Calculations on CoIr (R-3m) (-0.8% biaxial strain parallel to (0001)) with GGA-PBE yield a net magnetization of 0.00 μB/atom.